DFT results

Formula	System	Functional	Remark	Result
hydroxylated monoclinic HfO₂(-111) surface (2.3 terminal OH/nm², 2.3 bridging OH/nm²)	N atom (bonded to C and W; one of 2 alike) of intact adsorbed W(NtBu)2(NMe2)2, adsorption density 0.57 nm⁻²	r2SCAN+rVV10	at best metastable, as a reacted form is lower	bond length N-C 1.44 Å; bond length N-W 1.74 Å; height above the adsorbate-free surface's top heavy atom 2.0 Å
hydroxylated α-Al2O3(0001), with 15.3 bridging OH per nm²	N atom (in a molecule with no bond to the surface; bonded to 2 C and Si; accepting an H bond from O; one of 3 alike) of intact adsorbed SiH(NMe2)3, coverage 0.73 per nm²	r2SCAN+rVV10	-	bond length N-C 1.46 Å; bond length N-Si 1.74 Å; hydrogen-bond length from H to its acceptor (accepted from O) 2.11 Å; height above the adsorbate-free surface's top heavy atom 3.0 Å
4H-SiC	arsenic replacing silicon next to nitrogen at an interstitial site, 4H polytype, +1 charge state, C1 symmetry	r2SCAN	-	bond length N-C (at the defect) 1.352 Å; net spin moment 1 μB
bare Mo(110) surface	N atom (bonded to 2 C and Hf, and to Mo of the surface; one of 3 alike) of intact adsorbed Hf(NEt2)4, adsorption density 0.65 nm⁻²	r2SCAN+rVV10	-	bond length N-C 1.48 Å; bond length N-Hf 2.21 Å; bond length N-Mo (to the surface) 2.41 Å; height above the adsorbate-free surface's top heavy atom 2.5 Å